{"compound": "H₆Ni₂ScTi", "space_group": "Amm2", "method": "DFT-r2SCAN", "real permittivity ε′ at 633 nm": 5.1, "absorptive part ε2 of the complex permittivity for 633 nm light": 11}
{"compound": "Ca₂Cu₃MgSn₄", "space_group": "P4̄m2", "method": "DFT-r2SCAN", "real permittivity ε′ at 633 nm": 1.7, "absorptive part ε2 of the complex permittivity for 633 nm light": 14}
{"compound": "Ga₄PtRh", "space_group": "I4₁/amd", "method": "DFT-r2SCAN", "real permittivity ε′ at 633 nm": -13, "absorptive part ε2 of the complex permittivity for 633 nm light": 5.2}
{"compound": "Ge₂IrNi₃", "space_group": "Pmc2₁", "method": "DFT-r2SCAN", "real permittivity ε′ at 633 nm": 0.80, "absorptive part ε2 of the complex permittivity for 633 nm light": 20}